First-principles data

a free-standing (101) film of 6 cation layers cut from tetragonal (P42/nmc) Hf0.5Zr0.5O2, indexed on a 3.6 × 3.6 × 5.2 Å cell, Hf and Zr in alternate planes, 1×2 cell, bare, doped with 2 La for Hf and 1 O vacancy per 90 Å² cell, dopants in the middle layers by r²SCAN+rVV10 (remark: not checked against measurements; the doped film is only metastable) -> ECN_av(La) 7.95, average La bond length 2.425 Å, average atoms-in-molecules (AIM) charge on lanthanum 2.16 e, shortest La–La distance 7.22 Å, shortest La–V_O distance 4.13 Å, mean change in the vectors of bonds distant from the dopant sites 0.13 Å
free-standing wz-AlN(0001) (bulk space group P6_3mc, thickness of 7 cation layers), 2×2 supercell, 3 × (OH⁻ on the +P face, H⁺ on the −P face), 1 La_Al per 33 Å² cell in the middle layers by r²SCAN+rVV10 (remark: not checked against measurements) -> ECN_av(La) 4.0, average La bond length 2.239 Å, average atoms-in-molecules (AIM) charge on lanthanum 1.74 e, mean change in the vectors of bonds distant from the dopant sites 0.03 Å
m-ZrO2 (-111) slab in vacuum (P21/c, 6 cation layers), H2O-covered faces (2 per face), doped with 2 La on Zr sites and 1 O vacancy per 44 Å² cell, dopants in the topmost cation layer by r²SCAN+rVV10 (remark: not checked against measurements; includes a lasting rearrangement of the host) -> ECN_av(La) 5.9, average La bond length 2.400 Å, average atoms-in-molecules (AIM) charge on lanthanum 2.16 e, shortest La–La distance 3.65 Å, shortest La–V_O distance 3.54 Å, mean change in the vectors of bonds distant from the dopant sites 0.01 Å